## ZrYN2 (R-3m), Nb_Zr, 1 out of 7
DFT (PBEsol) results
density of states within about 0.4 eV of the Fermi energy: 0.239 states/eV per atom

## SrZn2F6 (P-31m), (11-20) surface, 10.6 Å film
HISS results
IP: 10.1 eV

## BaAs3 (C2/m)
DFT (PBEsol) results
mean atomic volume: 27 Å^3/atom

## InAlPSb (P3m1), (11-20) surface, 8.5 Å film
DFT (PBEsol) results
specific surface energy: 0.5 J m-2

## MoW3Se4Te4 (P-6m2), neutral Mo_W (next to 3 Se and 3 Te), 48-atom supercell
DFT (LDA) results
calculated largest energy gap near the Fermi level: 0.487 eV
calculated highest occupied to lowest unoccupied eigenvalue gap: 0.487 eV

## DyLiRb2Br6 (P4/mmm)
r2SCANh results
net magnetization: 0.5 μ_B/atom

## Au2InGa2 (P63/mmc), neutral Au vacancy, 30-atom cell, from the pure elements
PET-OMAD-S (machine-learned potential) results
ΔEf: 1.3 eV

## Hf2BN (Cmcm), (001) surface, 9.5 Å film
hybrid DFT (HSE06) results
work function Φ: 3.6 eV

## FeSrO6I(11-20) slab (P312), 10.4-Å-thick slab
DFT (r2SCAN) results
remark: not the ground state; doubtful: two programs disagree under PBEsol
maximum local spin moment: 3.033 Bohr magnetons

## Ga2Zn2MgBa (P-3m1), neutral V_Ba, supercell size: 24 atoms, reference: pure elements
DFT (r2SCAN) results
remark: doubtful
ΔEf: 2.9 eV

## anatase TiO2 (I41/amd), (101) surface, 3.5 Å film
hybrid DFT (HSE06) results
average nearest-neighbor distance: 1.819 angstrom
slab thickness between the outermost nuclei: 2.397 angstrom
minimum distance between any two atoms: 1.746 angstrom

## Bi2RhCa (P4/nmm), Cd_Bi (8-fold site), 1 out of 16
HISS results
density of states within about 0.4 eV of the Fermi energy: 0.447 states/eV per atom

## Ir2TaTi5 (P-4m2), Ni_Ir, 1 out of 8
r2SCAN+rVV10 results
density of states within about 0.4 eV of the Fermi energy: 1.090 states/eV per atom

## Mn2BaPAs (I4mm)
DFT (PBEsol) results
compression modulus: 88 GPa

## In3P2As(100) slab (C2), 6.3-Å-thick slab
HSEsol results
IP: 5.6 eV

## NiCs2Cl5 (I4mm)
DFT (PBEsol) results
mean atomic volume: 31 Å^3/atom

## SnInAu2Ba (I-4m2)
PET-OMat-S (machine-learned potential) results
mean atomic volume: 27 Å^3/atom

## Co4RuZr5 (P4/mmm)
r2SCAN+rVV10 results
net magnetization: 0.4 μ_B/atom

## Sn4PtIrCaSr (Amm2)
HISS+SOC results
density of states within about 0.4 eV of the Fermi energy: 0.267 states/eV per atom
energy relative to the composition-weighted average of Sr2IrPtSn4 and Ca2IrPtSn4 in their Amm2 forms: 5.118 meV per atom

## NpSi3 (P4/mmm), neutral Si vacancy (site 2 of 2), 32-atom cell
DFT (PBEsol) results
remark: doubtful
total magnetic moment per cell: 1.682 Bohr magnetons

## chalcopyrite CdSiAs2, Au_Cd, 1 out of 10
r2SCANh results
remark: doubtful: the run may have ended in a false, metastable or unconverged electronic or spin state
calculated largest energy gap near the Fermi level: 0.978 eV
calculated highest occupied to lowest unoccupied eigenvalue gap: 0.000 eV
total magnetic moment per cell: 0.250 Bohr magnetons
maximum local spin moment: 0.042 Bohr magnetons
measured: undoped CdSiAs2 (chalcopyrite, I-42d): band gap = 1.55 eV (298 K, direct)

## Ni5Pt2 (C2/m)
DFT (PBEsol) results
mean atomic volume: 12 Å^3/atom

## Fe2CoPtNi2 (P4mm)
MACE-MPA-0 (machine-learned potential) results
mean atomic volume: 12 Å^3/atom

## BiSc3Se6 (P2_1/m)
hybrid DFT (HSE06) results
calculated band-gap energy: 1.9 eV

## AgCaGe2, (010)-oriented slab, slab thickness of about 8 Å, surface indexed in the ordered cell
HISS results
density of states within about 0.2 eV of the Fermi energy: 0.376 states/eV per atom

## PtIr5Rh2 (C222)
DFT (LDA) results
density of states within about 0.4 eV of the Fermi energy: 1.104 states/eV per atom

## La4N2O3 (C2/m), neutral V_La (6-fold site), 45-atom supercell
DFT (PBEsol) results
total magnetic moment per cell: 2.997 Bohr magnetons
maximum local spin moment: 0.863 Bohr magnetons

## In2AgSc3 (P-3m1)
DFT (r2SCAN) results
lattice parameter a: 4.964 angstrom
cell parameter along the c axis: 12.17 angstrom

## Ru2Rh2NiAl5, (110) film, about 8 Å thick
hybrid DFT (HSE06) results
calculated band-gap energy: 0.0 eV

## Fe3Si(0001) slab (P6_3/mmc), 4.1-Å-thick slab
hybrid DFT (HSE06) results
remark: doubtful
work function Φ: 4.8 eV

## NiRbBr3(10-10) slab (P6_3/mmc), 12.5-Å-thick slab
WC results
remark: not the ground state
net magnetization: 0.4 μ_B/atom

## CuCs5O2Te (P4/mmm), Zn_Cu, 1 out of 4
DFT (PBEsol) results
ΔE_sub: 0.1 eV